DFT results

Task: estimate the PET-MAD-S 1.6 (machine-learned potential) result for In4P3As (space group P3m1).
Answer: G_H 28.73 GPa, E_VRH 74.77 GPa, C11 103.6 GPa, C12 47.90 GPa, C13 34.30 GPa and C33 124.0 GPa

Task: estimate the LDA result for CsHF (space group C2/m) (at 1.5 GPa).
Answer: theoretical smallest valence-to-conduction band gap at the same k-point 5.865 eV

Task: estimate the r2SCAN result for CuIn (space group P63/mmc) (+1.5% uniaxial strain along [1-100]) (remark: doubtful: the k-mesh, or the interpolation on it, may be too coarse).
Answer: length of lattice vector c 4.918 Å and shortest Cu–neighbor distance in the first coordination shell 2.459 Å

Task: estimate the r2SCAN result for Sr2AsI (space group R-3m).
Answer: lowest Γ-point phonon frequency excluding acoustic modes (imaginary reported as negative) 57.07 cm-1

Task: estimate the RS-DDH result for BeZn4Se3Te2 (space group Imm2) (-1.5% uniaxial strain along [010], other dimensions held).
Answer: theoretical smallest valence-to-conduction band gap at the same k-point 2.372 eV

Task: estimate the PET-OMAD-S (machine-learned potential) result for Ba3CaTe4 (space group Cmmm).
Answer: volume per atom 39.3 Å³ per atom

Q: What does LDA give for Ti2Pt3 (space group C2/m)?
A: The theoretical E_gap is 0.00 eV.

Q: What does HSE06 give for MgTiPdIn (space group F-43m)?
A: The bulk modulus K is 103 GPa.